First-principles data

1. InGaZnO4 in a low-density amorphous state at 5.24 g/cm³, O atom (neighbours Ga at 1.87 Å (which has 4 O), Ga at 1.91 Å (5 O), In at 2.14 Å (4 O); 3.65 Å from the defect) at an O vacancy (charge 0; the missing O was bonded to 2 In and 2 Zn; nearest metals In at 2.1 Å, In at 2.1 Å, Zn at 2.5 Å, Zn at 2.6 Å and Ga at 3.7 Å): r²SCAN (remark: such values missed their lab check; a learned potential made the glass; includes a lasting rearrangement of the glass) C_Q(¹⁷O) 4.10 MHz, EFG asymmetry parameter η 0.58